{"compound": "hexagonal lanthanum sesquioxide", "space_group": "P-3m1, #164", "system": "pair made of the hydrogen interstitial and a strontium substitutional on lanthanum, net charge 0 e", "method": "DFT (r2SCAN)", "remark": "such values missed their lab check", "initial-state O 1s binding-energy shift from the perfect crystal (one atom 3.4 Å from the defect's centre) [eV]": 0.04, "initial-state O 1s binding-energy shift from the perfect crystal (one atom 3.5 Å from the defect's centre) [eV]": -0.15, "initial-state O 1s binding-energy shift from the perfect crystal (one atom 3.8 Å from the defect's centre) [eV]": 0.03, "initial-state O 1s binding-energy shift from the perfect crystal (one atom 5.5 Å from the defect's centre) [eV]": 0.11}